DFT results

crystal; case; method; average dynamical charge of Eu, Born (transverse) [e]; average dynamical charge of Hf, Born (transverse) [e]; average dynamical charge of Zr, Born (transverse) [e]; average dynamical charge of O, Born (transverse) [e]
polar orthorhombic (Pca21) Hf0.5Zr0.5O2 with Eu on 12.5% of the cation sites and compensating vacancies on 3.12% of the O sites; stress-free, one quasi-random Hf14Zr14Eu4O62 cell; r2SCAN+rVV10; 4.04; 5.17; 5.28; -2.62